rev-vdW-DF2 predicts that the formation of CH2* and O* from HCHO* on the Ru(0001) slab with EtCp preadsorbed at a surface density of 1.9 nm⁻² (1.59 nm² cell) (remark: this method missed its lab check on clean surfaces' barriers) has a forward activation barrier from the adsorbed reactant of 0.92 eV and a transition-state energy relative to the separately adsorbed products of 1.96 eV.
rev-vdW-DF2 predicts that NH3* → NH2* + H* on Mo(110) precovered with 7.1 F/nm² (1.12 nm² cell) (remark: this method missed its lab check on clean surfaces' barriers; the barrier may be too high, as the path starts above the reactants' lowest state; the layer rearranges into a higher form than its reference, and a lower one may exist) has a forward activation barrier from the adsorbed reactant of 0.99 eV, a transition-state energy relative to the separately adsorbed products of 1.35 eV and a change in apparent activation energy relative to the clean surface, both measured from the gas phase of 0.25 eV.